Task: estimate the harmonic transition-state theory on RPBE//rev-vdW-DF2 result for CH3CH2I* → CH2CH2I* + H* on Mo(110) already carrying 5.3 × 10¹⁴ I adatoms/cm² (A = 1.12 nm²) (remark: the barrier may be too high, as the path starts above the reactants' lowest state; the saddle is mainly another motion than the bond's breaking; further bonds break past the saddle; the reactant is unbound in this method, so this means little).
Answer: log10 of the forward rate constant in s⁻¹ at 200 °C 4.3, log10 of the forward rate constant in s⁻¹ at 300 °C 5.7 and log10 of the forward rate constant in s⁻¹ at 400 °C 6.8

Q: What does harmonic transition-state theory on RPBE//rev-vdW-DF2 give for the reaction Ir(hfac)(CO)2* → Ir(CO)2* + hfac* on Ir(211) precovered with 2.2 Si per nm² (1.82 nm² cell, hfac: hexafluoroacetylacetonate) (remark: the barrier may be too high, as the path starts above the reactants' lowest state; the saddle has no imaginary mode on a rigid slab; may be too fast, as any rise to the separated fragments isn't counted)?
A: The log10 of the forward rate constant in s⁻¹ at 200 °C is 0.6, the log10 of the forward rate constant in s⁻¹ at 300 °C is 2.6, the log10 of the forward rate constant in s⁻¹ at 400 °C is 4.0 and the log10 γ at 300 °C, γ = reaction probability per gas-surface collision is -10.0.

Q: What does harmonic transition-state theory on optB88-vdW//rev-vdW-DF2 give for the reaction HCOOH* → CHOH* + O* on Ru(0001) precovered with 2.9 PF3 per nm² (1.02 nm² cell) (remark: the same calculation in rev-vdW-DF2 missed its lab check on clean surfaces' barriers)?
A: The log10 of the forward rate constant in s⁻¹ at 200 °C is 3.6, the log10 of the forward rate constant in s⁻¹ at 300 °C is 5.1 and the log10 of the forward rate constant in s⁻¹ at 400 °C is 6.2.

Q: What does harmonic transition-state theory on r2SCAN+rVV10//rev-vdW-DF2 give for *RhH(PF3)4 → *Rh(PF3)4 + *H on Rh(111) predosed with hydrogen to 7.6 atoms nm⁻² (A = 1.57 nm²) (remark: the same calculation in rev-vdW-DF2 missed its lab check on clean surfaces' barriers; the slab's lower magnetic state isn't used; may be too fast, as any rise to the separated fragments isn't counted)?
A: The log10 of the forward rate constant in s⁻¹ at 200 °C is 11.4, the log10 of the forward rate constant in s⁻¹ at 300 °C is 11.7, the log10 of the forward rate constant in s⁻¹ at 400 °C is 11.9 and the log10 of the reactive sticking probability at 300 °C, assuming no blocking by the layer is 0.0.